Simulation summary

| formula | space group | theory | result |
|---|---|---|---|
| Ba3Mg8Zn3 | Immm | r2SCAN | plasma frequency 3.11 eV; rms Fermi velocity 4.22 ×10⁵ m/s; resistivity times mean free path 23.5 ×10⁻¹⁶ Ω m²; lowest plasma frequency 2.97 eV; highest plasma frequency 3.30 eV; resistivity times mean free path along best axis 20.9 ×10⁻¹⁶ Ω m² |
| Y8Cu7MgO20 | P1, No. 1 | r2SCAN | volume 13.1 Å³ per atom |
| Bi2ZnO4 | C2/m | r2SCAN | calculated least direct gap with spin-orbit coupling 2.42 eV |
| BiPtTe | P2_13, No. 198 | r²SCAN+rVV10 | mean Bader charge (Bi) 0.66 e; mean Bader charge (Pt) -0.65 e; mean Bader charge (Te) -0.01 e |
| Sr2CaSbN | P4/mmm, No. 123 | r²SCAN+rVV10 | formation energy -1.21 eV per atom |
| YRh4Sn6 | I-42m, No. 121 | r2SCAN | mean interband ε2 from 800 to 2500 nm 19 |
| K3PaBr6 | P21/c | r²SCAN+rVV10 | mean Bader charge (K) 0.85 e; mean Bader charge (Pa) 2.05 e; mean Bader charge (Br) -0.77 e |
| CsKZnH4 | Cmcm, No. 63 | r2SCAN | electron density of states mass 0.76 m_e; effective density of conduction states at 300 K 1.7e+19 per cm³; distance to the next conduction band 0.49 eV; hole mass 1.4 m_e; hole density of states mass 1.8 m_e; effective density of valence states at 300 K 6.2e+19 per cm³ |
| MgAgIn14 | P4/mmm, No. 123 | r2SCAN | interband ε2 (0.5 eV) 228; interband ε2 (0.75 eV) 112; interband ε2 (1 eV) 70; interband ε2 (1.25 eV) 57; interband ε2 (1.5 eV) 34; interband ε2 (2 eV) 14 |
| Y4GaSnN | Cmcm | r2SCAN | states at Fermi level with spin-orbit coupling 0.10 per eV per atom |
| Ti2Pt2Au | P4/mbm, No. 127 | r2SCAN | mean interband ε2 from 800 to 2500 nm 39 |
| C13H13NO | P-1, No. 2 | r²SCAN+rVV10 | quadrupole coupling size (N) 4.19 MHz; highest NQR line (N) 3.43 MHz |
| Sr4NCl5 | C2/m, No. 12 | r²SCAN+rVV10 | mean Bader basin volume (Sr) 18.7 Å³; mean Bader basin volume (N) 25.0 Å³; mean Bader basin volume (Cl) 34.7 Å³ |
| Cs2Sr3Br8 | C2/m, No. 12 | r²SCAN+rVV10 | nearest neighbours (Sr–Br) 3.01 Å; nearest neighbours (Cs–Br) 3.53 Å |
| MgCr2O6 | Amm2, No. 38 | r²SCAN+U | bulk modulus 67 GPa |
| C16H20Cl2CuN4O10 | P-1, No. 2 | r²SCAN+rVV10 shifted to the HSE06 gap | refractive index at long wavelengths 1.69; electronic permittivity 2.85; refractive index at 589 nm 1.71; birefringence at long wavelengths 0.193; birefringence at 589 nm 0.209; Abbe number 37 |